ordered Sr$_{0.5}$Ca$_{0.5}$HfO$_{2}$F$_{2}$ [Pm] by LDA (remark: doubtful: it includes the strain energy of another functional's geometry) → E$_{mix}$ (ref. CaHfO$_{2}$F$_{2}$ and SrHfO$_{2}$F$_{2}$, both R3m) 2.572 meV atom⁻¹